wurtzite gallium(III) nitride [P63mc, No. 186], manganese substitutional on gallium complexed with an indium substitutional on gallium, charge +1, spin 3/2, about C1 symmetry, nucleus: Ga with 4 N at 1.92 to 1.95 Å, 3.26 Å from the atom with the most spin
functional: PBEsol on HSE06 geometries
⁶⁹Ga quadrupole coupling constant: 11.0 MHz
∫(ρ↑ − ρ↓) dV over the atom's Voronoi cell: 0.016 electrons